The [010]-oriented step edge on the (100) face of Cu (copper) (#225) (no reconstruction, monolayer-high) was studied in r2SCAN+rVV10 on rescaled PBEsol geometries (remark: not checked against measurements; not resolved from the numerical error), where its A in the step energy per length β(w) = β0 + A/w² (w = terrace width) equals 71 meV Å.